Computed values

| crystal | space group | functional | atomic volume [Å³ per atom] |
|---|---|---|---|
| FeVSi₂ | Immm, #71 | r2SCAN | 12.1 |